Formula, Case, Functional, Remark, H Bader charge [e]
oxygen vacancy occupied by one hydrogen atom in low-density amorphous InGaZnO4 (ρ = 5.24 g/cm³), "H attached to Ga at a distance of 1.59 Å, q = 0, no O closer to H than the one at 2.83 Å", r2SCAN, a learned potential made the glass, -0.43